First-principles data

| crystal | system | functional | remark | result |
|---|---|---|---|---|
| a-SiO2 (4.1 OH/nm²) | reaction O-H* + Mo(NtBu)2(NMe2)2 → O-Mo(NtBu)2(NMe2)* + HNMe2 (Mo(NtBu)2(NMe2)2 = bis(tert-butylimido)bis(dimethylamido)molybdenum) at a full inhibitor layer of (dimethylamino)trimethylsilane (bound by SiMe3(NMe2) + H* → SiC3H9* + C2H7N; 2.8 per nm²), at a gas pressure of 10 Pa, in a 1.45 nm² simulation cell | transition-state theory on ωB97M-V//r2SCAN+rVV10 | not checked against measurements; one patch of a glass that a learned potential made; the slab has a lower form; with estimated vibrations | log10 of the net rate per site in s⁻¹ at 150 °C, for this reaction in the absence of competing ones -23.2; log10 of the net rate per site in s⁻¹ at 250 °C, for this reaction in the absence of competing ones -20.4; log10 of the net rate per site in s⁻¹ at 350 °C, for this reaction in the absence of competing ones -18.4 |
| TiN(111), with a full layer of O in the places of the next N, and H on one O in three, carrying the product of O-H* + MoCl5 → O-MoCl4* + HCl | reaction MoCl4* + H2 → MoHCl3* + HCl, at a gas pressure of 10 Pa, in a 0.93 nm² simulation cell | transition-state theory on optB88-vdW//r2SCAN+rVV10 | not checked against measurements; a higher saddle may lie on the way; an unconfirmed saddle; from a constrained structure, not a true saddle; the precursor's own reaction is doubtful | log10 of the net rate per site in s⁻¹ at 150 °C, for this reaction in the absence of competing ones -9.1; log10 of the net rate per site in s⁻¹ at 250 °C, for this reaction in the absence of competing ones -6.7; log10 of the net rate per site in s⁻¹ at 350 °C, for this reaction in the absence of competing ones -5.2; log10 of the net rate per site in s⁻¹ at 450 °C, for this reaction in the absence of competing ones -4.0 |
| a-Al2O3 (7.2 OH/nm²) | reaction O-H* + GaCl3 → O-GaCl2* + HCl at a full inhibitor layer of (dimethylamino)trimethylsilane (bound by SiMe3(NMe2) + H* → SiC3H9* + C2H7N; 2.7 per nm²), at a gas pressure of 10 Pa, in a 1.11 nm² simulation cell | transition-state theory on ωB97M-V//r2SCAN+rVV10 | not checked against measurements; one patch of a glass that a learned potential made; the slab has a lower form; with estimated vibrations | log10 of the net rate per site in s⁻¹ at 150 °C, for this reaction in the absence of competing ones -2.3; log10 of the net rate per site in s⁻¹ at 250 °C, for this reaction in the absence of competing ones 0.5; log10 of the net rate per site in s⁻¹ at 350 °C, for this reaction in the absence of competing ones 0.7 |
| amorphous Si3N4, surface groups: 4.3 NH2/nm² + 4.3 NH/nm² | reaction NH2* + imidazole → N2C3H3* + NH3, at a gas pressure of 10 Pa, in a 1.16 nm² simulation cell | transition-state theory on optB88-vdW//r2SCAN+rVV10 | r2SCAN+rVV10 missed its lab check on sticking probabilities; its edge-sharing tetrahedra may be unusually reactive; one patch of a glass that a learned potential made; other bonds change too; the slab has a lower form; with estimated vibrations | log10 of the net rate per site in s⁻¹ at 150 °C, for this reaction in the absence of competing ones -9.3; log10 of the net rate per site in s⁻¹ at 250 °C, for this reaction in the absence of competing ones -7.7; log10 of the net rate per site in s⁻¹ at 350 °C, for this reaction in the absence of competing ones -6.5; log10 of the net rate per site in s⁻¹ at 450 °C, for this reaction in the absence of competing ones -5.7 |
| amorphous HfO2 with 6.7 OH per nm² | reaction O-H* + HfCp2Me2 → O-Hf(C5H5)2Me* + CH4 (HfCp2Me2 = bis(cyclopentadienyl)dimethylhafnium) at a full inhibitor layer of aniline (bound by aniline + OH* → C6H6N* + H2O; 4.2 per nm²), 1.19 nm² cell, gas at 10 Pa | transition-state theory on HSE06-D3(BJ)//r2SCAN+rVV10 | not checked against measurements; from a constrained structure, not a true saddle; one patch of a glass that a learned potential made; the final products' energy is unknown; with estimated vibrations | log10 of the net rate per site in s⁻¹ at 150 °C, for this reaction in the absence of competing ones -65.1; log10 of the net rate per site in s⁻¹ at 250 °C, for this reaction in the absence of competing ones -53.2; log10 of the net rate per site in s⁻¹ at 350 °C, for this reaction in the absence of competing ones -45.1 |
| bare ruthenium(0001) | reaction HfCl4 → HfCl3* + Cl* at a full inhibitor layer of isopropanol (bound by iPrOH → C3H7O* + ½ H2; 3.8 per nm²), at a gas pressure of 10 Pa, in a 1.57 nm² simulation cell | transition-state theory on r2SCAN+rVV10 | not checked against measurements; from a constrained structure, not a true saddle; the inhibitors move aside, over an unknown barrier; the top may be a constrained point on the way into the layer; with estimated vibrations | log10 of the net rate per site in s⁻¹ at 150 °C, for this reaction in the absence of competing ones 1.4; log10 of the net rate per site in s⁻¹ at 250 °C, for this reaction in the absence of competing ones 1.2; log10 of the net rate per site in s⁻¹ at 350 °C, for this reaction in the absence of competing ones 1.1 |
| bare W(110) | reaction [C5H14NSi]* + Hf(OtBu)4 → OtBu* + [C5H14NSi]Hf(OtBu)3* (Hf(OtBu)4 = tetrakis(tert-butoxo)hafnium) at a full inhibitor layer of (dimethylamino)trimethylsilane (bound by SiMe3(NMe2) → SiC5H14N* + ½ H2; 2.0 per nm²), 1.48 nm² cell, gas at 10 Pa | transition-state theory on rev-vdW-DF2//r2SCAN+rVV10 | not checked against measurements; from a constrained structure, not a true saddle; the final products' energy is unknown; with estimated vibrations | log10 of the net rate per site in s⁻¹ at 150 °C, for this reaction in the absence of competing ones -35.8; log10 of the net rate per site in s⁻¹ at 250 °C, for this reaction in the absence of competing ones -30.4; log10 of the net rate per site in s⁻¹ at 350 °C, for this reaction in the absence of competing ones -26.7 |
| bare copper(111) | reaction PhSH → SH* + C6H5* (PhSH = benzenethiol), at a gas pressure of 10 Pa, in a 0.88 nm² simulation cell | transition-state theory on r2SCAN+rVV10 | this method missed its lab check on sticking probabilities; the product can fall back, so it assumes a further step that takes 1 s; with estimated vibrations | log10 of the net rate per site in s⁻¹ at 150 °C, for this reaction in the absence of competing ones 1.8; log10 of the net rate per site in s⁻¹ at 250 °C, for this reaction in the absence of competing ones -0.3; log10 of the net rate per site in s⁻¹ at 350 °C, for this reaction in the absence of competing ones -2.5; log10 of the net rate per site in s⁻¹ at 450 °C, for this reaction in the absence of competing ones -4.0 |
| H-terminated Si(100)-(2×1), one H per surface dimer atom | reaction Si-H* + Hf(NMe2)4 → Si-NMe2* + HfH(NMe2)3 (Hf(NMe2)4 = tetrakis(dimethylamido)hafnium) at a full inhibitor layer of butylphosphonic acid (bound by BuPO3H2 + H* → PC4H10O3* + H2; 5.1 per nm²), at a gas pressure of 10 Pa, in a 1.18 nm² simulation cell | transition-state theory on r2SCAN+rVV10 | not checked against measurements; a surface atom is drawn up, over an unknown barrier; from a constrained structure, not a true saddle; other bonds change too; the final products' energy is unknown; with estimated vibrations | log10 of the net rate per site in s⁻¹ at 150 °C, for this reaction in the absence of competing ones -68.8; log10 of the net rate per site in s⁻¹ at 250 °C, for this reaction in the absence of competing ones -56.7; log10 of the net rate per site in s⁻¹ at 350 °C, for this reaction in the absence of competing ones -48.5 |
| bare molybdenum(110) | reaction triazole → C2H2N3* + H* (by C-H scission; triazole = 1,2,4-triazole), at a gas pressure of 10 Pa, in a 1.12 nm² simulation cell | transition-state theory on r2SCAN+rVV10 | this method missed its lab check on sticking probabilities; with estimated vibrations | log10 of the net rate per site in s⁻¹ at 150 °C, for this reaction in the absence of competing ones 3.7; log10 of the net rate per site in s⁻¹ at 250 °C, for this reaction in the absence of competing ones 4.4; log10 of the net rate per site in s⁻¹ at 350 °C, for this reaction in the absence of competing ones 4.4; log10 of the net rate per site in s⁻¹ at 450 °C, for this reaction in the absence of competing ones 4.4 |
| a-Ta2O5 (4.7 OH/nm²) | reaction MoCl5 → MoCl4* + Cl* at a full inhibitor layer of acetylacetone (enol) (bound by Hacac + OH* → C5H7O2* + H2O; 3.1 per nm²), less one molecule per cell,, at a gas pressure of 10 Pa, in a 1.27 nm² simulation cell | transition-state theory on rev-vdW-DF2//r2SCAN+rVV10 | not checked against measurements; a product has no bond to the surface, and might desorb; from a constrained structure, not a true saddle; one patch of a glass that a learned potential made; other bonds change too; the product can fall back, so it assumes a further step that takes 1 s; the reference layer relaxed to a lower form; the slab has a lower form; with estimated vibrations | log10 of the net rate per site in s⁻¹ at 250 °C, for this reaction in the absence of competing ones 3.4; log10 of the net rate per site in s⁻¹ at 400 °C, for this reaction in the absence of competing ones -0.2; log10 of the net rate per site in s⁻¹ at 550 °C, for this reaction in the absence of competing ones -2.5 |
| amorphous TiO2 with 4.1 OH per nm² | reaction O-H* + Ru(tmm)(CO)3 → O-Ru(CO)3(tmm·H)* (Ru(tmm)(CO)3 = tricarbonyl(trimethylenemethane)ruthenium) at a full inhibitor layer of aniline (bound by aniline + OH* → C6H6N* + H2O; 2.7 per nm²), less one molecule per cell,, 1.46 nm² cell, gas at 10 Pa | transition-state theory on r2SCAN+rVV10 | not checked against measurements; an unconfirmed saddle; one patch of a glass that a learned potential made; the product can fall back, so it assumes a further step that takes 1 s; with estimated vibrations | log10 of the net rate per site in s⁻¹ at 150 °C, for this reaction in the absence of competing ones -4.9; log10 of the net rate per site in s⁻¹ at 250 °C, for this reaction in the absence of competing ones -6.3; log10 of the net rate per site in s⁻¹ at 350 °C, for this reaction in the absence of competing ones -7.6 |